Compound	System	Method	Remark	Lowest segregation energy relative to an interstitial site in bulk NiSi (negative = favored) [eV]
interstitial B at the coincidence interface of Pnma NiSi(010) with two sheets of graphene	one solute in every 1.13 nm², 4:21 surface cells coincident, 12.6° twist, graphene lattice strained by 2.4% and 1%	rev-vdW-DF2	not checked against measurements; an idealized interface, with no sites tried inside the graphene	-1.76